At the GGA-PBE level, In2STe (Pmn21) shows a volume of 31 Å³/atom. According to GGA-PBEsol, AgSe (C2/c) (remark: doubtful: it relaxed to a cell whose proportions differ from the given one's by over 8%) has a volume of 20 Å³/atom. At the GGA-PBEsol level, YLu3O3S3 (Pm) shows a volume of 18 Å³/atom. According to PET-OMat-S (machine-learned potential), AlCoO3 (R-3) has a volume of 9 Å³/atom.